Computed values

## gallium(III) phosphide, calcium hopping between interstitial positions, path: the lowest for long-range travel, charge +2
HSE06 results
remark: not checked against measurements
minimum eigenvalue of ΔP_ij = P_ij(saddle) − ⟨P_ij(ground state)⟩, averaged over orientations, P being the elastic dipole tensor (positive for expansion): -7.1 eV
middle eigenvalue of ΔP = P_saddle − ⟨P_ground state⟩, with ⟨ ⟩ the average over orientations (positive for lattice expansion): 8.8 eV
highest principal value of the activation elastic dipole tensor (saddle point minus orientation-averaged ground state, positive for expansion): 8.8 eV

## B replacing one Si atom near the interface of the Si4O5N2/Si(001) stack after H addition, 1.1 Å into the Si from interface 1
r2SCAN results
remark: one site in one model; one charge is only metastable; the same calculation in HSE06 missed its lab check
thermodynamic transition level ε(+2/0) relative to the Si valence band maximum: -0.52 eV

## gaseous B(SH)3, name: tris(sulfanyl)borane
G0W0@ωB97X-D3(BJ)//ωB97X-D3(BJ) results
electron binding energy of occupied level 1, numbered downward from the highest with degenerate levels taken together: 9.9 eV
electron binding energy of occupied level 2, numbered downward from the highest with degenerate levels taken together: 12.0 eV
electron binding energy of occupied level 3, numbered downward from the highest with degenerate levels taken together: 12.1 eV
electron binding energy of occupied level 4, numbered downward from the highest with degenerate levels taken together: 12.8 eV
electron binding energy of occupied level 5, numbered downward from the highest with degenerate levels taken together: 15.3 eV
electron binding energy of occupied level 6, numbered downward from the highest with degenerate levels taken together: 16.6 eV

## H3PO4-mediated Si–O bond scission in the SiO2 model cluster Si(OH)F2-OSiH3 in water, 4 further explicit waters, etchant at 1 mol/L, associative path
PBE0-D3(BJ)/SMD//B3LYP-D4 results
remark: this method missed its lab check
ΔG‡ at 25 °C (maximum rise in G from the reactants or any prior minimum): 49.3 kJ mol⁻¹
log10 of the Eyring rate constant per bond (s⁻¹) at 25 °C and 1 M etchant: 4.2

## the reaction H2* + I* → HI* + H* on Sc/Si-terminated ScSi(010) (axes c < a < b)
harmonic transition-state theory on optB88-vdW//rev-vdW-DF2 results
remark: the same calculation in rev-vdW-DF2 missed its lab check on barriers
log10 of the site-normalized forward rate constant in s⁻¹ at unit coverages, 200 °C: -8.5
log10 of the site-normalized forward rate constant in s⁻¹ at unit coverages, 300 °C: -5.0
log10 of the site-normalized forward rate constant in s⁻¹ at unit coverages, 400 °C: -2.6
base-10 logarithm of the per-site reverse rate constant in s⁻¹ at 300 °C and unit coverages: 12.1

## amorphous In-Ga-Zn oxide (In:Ga:Zn = 2:1:1), Ga atom (bonded to 5 O; to 4 O without the defect; 3.76 Å from the defect) at an O vacancy with one H 2.9 Å away (charge -1; as H on metal; the missing O was bonded to 2 In, 1 Ga and 1 Zn; the metals nearest to the vacant site are Ga at 1.6 Å, In at 1.9 Å, Zn at 2.3 Å, In at 2.3 Å and Zn at 3.0 Å)
r2SCAN results
remark: such values missed their lab check; a learned potential made the glass; it may ionize in a larger cell; metals trap two of the electrons, and in HSE06 such forms are almost never as stable as charge +1
gallium-71 quadrupolar coupling C_Q: 12.2 MHz
asymmetry parameter η of the electric field gradient tensor: 0.82

## amorphous indium gallium oxide with an atomic In:Ga ratio of 1:2, O atom (bonded to 1 In and 2 Ga; 2.92 Å from the defect) at interstitial H (charge +1; as a hydroxyl; nearest metals Ga at 2.5 Å, In at 2.6 Å, Ga at 2.7 Å, Ga at 2.8 Å and In at 3.2 Å)
HSE06 on r2SCAN geometries results
remark: such values missed their lab check; a learned potential made the glass
C_Q(¹⁷O): 5.28 MHz

## gallium antimonide (F-43m, #216), in shear on (111) along [1-10], other stresses relaxed
PBEsol results
remark: not checked against measurements
engineering shear strain γ at the ideal shear strength: 24.5 %

## CH3CHCH2N(CH3)CH3 adsorbed on the Al/Cu-terminated (101) surface of θ-CuAl2
rev-vdW-DF2 results
closest C(ads)–Al(surf) contact: 2.04 Å
closest N(ads)–Al(surf) contact: 2.22 Å
maximum C–C bond distance in the adsorbate: 1.54 Å
d_max(C-N) within the adsorbate: 1.50 Å

## polar o-ZrO2 with 12.5% of the cations replaced by Sc and 3.12% of the O sites left vacant as compensation, (111) film at 0% biaxial strain, one quasi-random Zr28Sc4O62 cell
r2SCAN+rVV10 results
remark: not checked against measurements; the polar phase is strongly distorted
a: 5.233 Å
lattice parameter b: 5.065 Å
c-axis lattice constant: 5.107 Å

## cubic scandia (Ia-3, #206), K_Sc, on the 8a site with 6 O neighbours at a mean 2.12 Å
HSE06 results
d_min(K–O), q = +2: 2.45 Å
Δr(K) from the lattice site, q = +2: 0.07 Å
d_min(K–O), q = +1: 2.45 Å
Δr(K) from the lattice site, q = +1: 0.05 Å
d_min(K–O), q = 0: 2.45 Å
Δr(K) from the lattice site, q = 0: 0.09 Å

## cerium dioxide (Fm-3m, #225), fluorite-type structure, in tension along [100], other stresses relaxed
r2SCAN results
remark: run without spin, though a magnetic state lies lower at the highest stress; past the first instability in r2SCAN
energy relative to the unstrained structure at 22.5% tensile strain: 550.2 meV/atom
energy relative to the unstrained structure at 25% tensile strain: 665.0 meV/atom
energy relative to the unstrained structure at 27.5% tensile strain: 787.4 meV/atom
energy relative to the unstrained structure at 30% tensile strain: 916.5 meV/atom
energy relative to the unstrained structure at 32.5% tensile strain: 1051.5 meV/atom
energy relative to the unstrained structure at 35% tensile strain: 1191.5 meV/atom